Computed values

| crystal | symmetry | theory | volume [Å^3/atom] |
|---|---|---|---|
| RuCo4Ni3 | Pmmm | DFT-PBEsol | 10.7 |